DFT results

At the r²SCAN+rVV10 level, a 2D sheet of manganese phosphorus trisulfide (space group C2/m, monoclinic) (number of layers: 2) (remark: not the ground state) shows an electron affinity of 4.9 eV.
At the GGA-PBE level, the (10-10) surface of K2PtF6 (space group P-3m1) (10.2 Å film) shows an electron affinity of 3.3 eV.
According to r²SCAN+D4, a 2D sheet of BiSbTe3 (space group P2/m, monoclinic) (number of layers: 2) has an electron affinity of 4.2 eV.
According to GGA-PBEsol, the (0 1 0) facet of barium selenite (space group P21/m, monoclinic) (film 8.5 angstroms in thickness) has an electron affinity of 2.5 eV.
At the r²SCAN level, the (0 1 0) facet of In3AsSb2 (space group Imm2, orthorhombic) (film 13.8 angstroms in thickness) shows an electron affinity of 4.2 eV.
At the HSE06@PBE level, the (1 0 0) facet of ordered Ba0.5Sr0.5F2 (space group Pmn21, orthorhombic) (film 8.0 angstroms in thickness) shows an electron affinity of 0.9 eV.
At the optB88-vdW level, the (11-20) facet of B2NP (space group P3m1, trigonal) (film 4.3 angstroms in thickness) shows an electron affinity of 5.3 eV.
According to GGA-PBEsol, the (11-20) facet of 2H-gallium phosphide (film 5.8 angstroms in thickness) has an electron affinity of 4.6 eV. Measurements on GaP (cubic, F-43m) find an electron affinity of 4 eV.
According to HSEsol, the (100) surface of ZrGeO4 (space group I-4m2) (5.8 Å film) has an electron affinity of 3.5 eV.
According to LDA, the (0 0 1) facet of low cristobalite (silica) (film 7.1 angstroms in thickness) has an electron affinity of 4.9 eV. In experiments on SiO2 (amorphous), the electron affinity is 0.9 eV (300 K, approximate).
At the GGA-PBEsol level, the (1 0 0) facet of cubic germanium telluride (space group Fm-3m, cubic) (film 18.0 angstroms in thickness) shows an electron affinity of 3.9 eV. When GeTe (R3m) is measured, the electron affinity is 4.2 eV (2e+20 carriers per cm³, from Al-Al2O3-GeTe junction, tunnelling).
At the GGA-PBEsol level, a 2D sheet of In6TeS5 (remark: doubtful) shows an electron affinity of 4.5 eV.
At the LDA level, the (11-20) facet of ordered Mg0.5Zn0.5O (space group P-6m2, hexagonal) (film 7.0 angstroms in thickness) shows an electron affinity of 3.3 eV.
According to HSE, P on the Te site (PTe) in a sheet of platinum ditelluride (dopant: P, 12.5%) (remark: doubtful) has an electron affinity of 4.6 eV.
According to LDA, the (11-20) facet of ordered Ga0.25Al0.75Sb (space group R3m, rhombohedral) (film 11.0 angstroms in thickness) has an electron affinity of 4.2 eV.
At the optB86b-vdW level, the (0 1 0) facet of In3PAsSb (space group Cm, monoclinic) (film 6.6 angstroms in thickness) shows an electron affinity of 4.6 eV.
At the r²SCAN level, the (010) surface of InGaAl2N4 (space group Cm) (4.8 Å film) shows an electron affinity of 4.0 eV.
According to r²SCAN+D3(BJ), the (1 0 0) facet of SnHfSr2O6 (space group I4/m, tetragonal) (film 5.6 angstroms in thickness) has an electron affinity of 2.1 eV.
According to GGA-PBE, a (10-10)-oriented slab of cadmium selenide (approximately 15 Å thick, with Te on the outermost Se sites) has an electron affinity of 4.4 eV.
At the LDA level, a sheet of MoSeTe (space group P63mc) (2 layers) (remark: doubtful) shows an electron affinity of 5.0 eV.
According to vdW-DF-cx, the (0 0 1) facet of ordered Ge0.5Si0.5O2 (space group P21/c, monoclinic) (film 4.7 angstroms in thickness) has an electron affinity of 4.0 eV.
According to GGA-PBEsol, a 2D sheet of ordered Sn0.5Ge0.5SSe has an electron affinity of 5.7 eV.
At the GGA-PBEsol level, the (1 1 0) facet of cubic boron nitride (film 15.3 angstroms in thickness) shows an electron affinity of 4.3 eV. In the lab, BN (cubic, F-43m) shows an electron affinity of -0.3 eV.
According to LAK, a 2D sheet of ordered MgFeClI2.5Br0.5 (remark: doubtful) has an electron affinity of 4.8 eV.
At the HSE level, the (1 1 0) facet of Sc2YN3 (space group I4/mmm, tetragonal) (film 9.3 angstroms in thickness) shows an electron affinity of 2.7 eV.
At the GGA-PBE level, the (11-20) facet of NaK2Cl3 (space group P-3m1, trigonal) (film 8.6 angstroms in thickness) shows an electron affinity of 1.6 eV.
According to HSE06@PBE, a 2D sheet of bismuth telluride (space group R-3m, rhombohedral) (number of layers: 1) has an electron affinity of 4.1 eV. In experiments on Bi2Te3 (R-3m), the electron affinity is 5.2 eV.
According to GGA-PBE, a 2D sheet of 3R-tungsten disulfide (space group R3m, rhombohedral) (number of layers: 2) (remark: doubtful) has an electron affinity of 3.8 eV.
According to LDA, the (11-20) facet of Ga2InAs2Sb (space group P3m1, trigonal) (film 8.5 angstroms in thickness) has an electron affinity of 4.2 eV.
According to GGA-PBEsol, a 2D sheet of aluminum chloride has an electron affinity of 2.3 eV.
At the r²SCAN level, the (10-10) facet of wurtzite indium nitride (space group P63mc, hexagonal) (film 15.3 angstroms in thickness) shows an electron affinity of 4.9 eV. As measured, InN (P63mc) has an electron affinity of 5.8 eV (approximate value).
At the LDA level, the (11-20) facet of ordered Sn0.25Si0.25Ge0.5 (space group P3m1, trigonal) (film thickness: 4.1 Å, termination: H) shows an electron affinity of 3.1 eV.